Calculations on AgInSeTe (R3m) with MACE-MPA-0 (machine-learned potential) (remark: without LO-TO splitting) yield a highest Γ-point phonon frequency of 169 cm^-1.
Calculations on CoAl3 (P42/mnm) with DFT (PBEsol) (remark: without LO-TO splitting) yield a highest Γ-point phonon frequency of 433 cm^-1.
Calculations on Mn2FeGe (F-43m) with DFT (r2SCAN) (remark: doubtful; without LO-TO splitting) yield a highest Γ-point phonon frequency of 286 cm^-1.
With DFT (PBEsol), we obtain for BaPdSiGe2 (I4mm) (remark: without LO-TO splitting) a highest Γ-point phonon frequency of 283 cm^-1.
Calculations on Ba4AgIn (P4/mmm) with PET-OMat-S (machine-learned potential) (remark: without LO-TO splitting) yield a highest Γ-point phonon frequency of 90 cm^-1.
With DFT (PBEsol), we obtain for Ca2CdAsBi (Cmc21) (remark: without LO-TO splitting) a highest Γ-point phonon frequency of 214 cm^-1.
Calculations on La2AuAl6Ge4 (R-3m) with PET-OMAD-S (machine-learned potential) (remark: without LO-TO splitting) yield a highest Γ-point phonon frequency of 293 cm^-1.
Calculations on PdPt2NiGe2 (P3m1) with MACE-MPA-0 (machine-learned potential) (remark: without LO-TO splitting) yield a highest Γ-point phonon frequency of 229 cm^-1.